DFT results

SiGe(110)–Cr interface by r2SCAN → interface energy per unit area 1.17 J/m^2
Fm-3m Ir(111) on P42/nmc ZrO2(101) by r2SCAN+rVV10 with HSE06 band edges (remark: this method failed a lab check: a barrier's change between two metals on one substrate) → φBn 2.47 eV, φBp 3.23 eV
Na as an interstitial at the interface of SiO2 on Si(111), abrupt model, 1.95×10¹⁴ per cm² by HSE06 (remark: includes band bending; a lone dopant may differ; an idealized interface; this method failed its lab check) → upward shift of the SiO2 band edges relative to silicon caused by the dopant -2.44 eV
Bi2In4S9(100) (P2_1/m) grown on NaCl(100) (Fm-3m) by r2SCAN+rVV10 → work of separation W_sep 0.18 J/m^2, closest atomic contact across the interface 2.91 Å, potential step due to the interface dipole 0.62 eV